Q: What does optB88-vdW give for substitutional vanadium on the titanium site (site 1 of 2) in titanium trialuminide (I4/mmm) (25% V-doped)?
A: The density of states within about 0.4 eV of the Fermi level is 0.429 states/eV per atom.

Q: What does r²SCAN+SOC give for the Pb_Ga defect in CoGaRhZn (F-43m) (on 1 of 8 sublattice sites)?
A: The density of states within about 0.4 eV of the Fermi level is 0.451 states/eV per atom.